{"formula": "CeTa₄O₁₂", "sg": "#139", "xc": "DFT-r2SCAN", "density-of-states mass of conduction electrons [m₀]": 7.2, "CB effective density of states at 300 K [cm^-3]": 4.9e+20, "ΔE to next CB [eV]": 0.00, "hole eff. mass [m₀]": 3.9, "hole DOS mass mdh [m₀]": 4.8, "effective density of states at the valence band edge at 300 K [cm^-3]": 2.7e+20}
{"formula": "C₈H₁₆Cl₂CuHg₂N₈", "sg": "#2", "xc": "r2SCAN+rVV10", "elastic stiffness constant C45 [GPa]": 0.8, "elastic stiffness constant C46 [GPa]": 0.1, "elastic stiffness constant C56 [GPa]": -0.6}
{"formula": "ZnFeF₄", "sg": "#65", "xc": "r2SCAN+U", "energy separation to the next valence band of the same spin [eV]": 1.72}
{"formula": "Bi₂AsP", "sg": "#160", "xc": "r2SCAN+rVV10", "N(EF) including spin-orbit coupling [per eV per atom]": 0.14}